Ge3SbAs2 in C2/m / r2SCAN+rVV10 / B_0 31 GPa
LuPuO4 in C2/m / r2SCAN meta-GGA / net magnetic moment μ 0.5 μ_B/atom
LiMg2Hf2TaN6 in Fddd, (201) surface / r2SCAN meta-GGA / E_surf 1.6 J m⁻²
Cs2Au2SnS4 in Fddd / r2SCAN+rVV10 / theoretical density 5.66 g cm⁻³ / energy relative to the most stable decomposition products -35 meV per atom / energy of cohesion 3.61 eV per atom
AuSb16F47 in P1, spin polarisation off / optB86b-vdW / theoretical density 4.82 g cm⁻³
Sn2NF in Pccm, (010) surface / r2SCAN+rVV10 / WF 4.5 eV
NiPt5 in I4/mmm / r2SCAN meta-GGA / largest local moment 1.14 Bohr magnetons / volume magnetization μ_0M 0.30 T / magnitude of the spin polarisation of the Fermi-level density of states 17 % / E(lowest non-FM order) − E(FM) 14 meV per magnetic atom
Sc2SiSb in Cmcm / DFT (PBEsol) / calculated band gap E_g 0.0 eV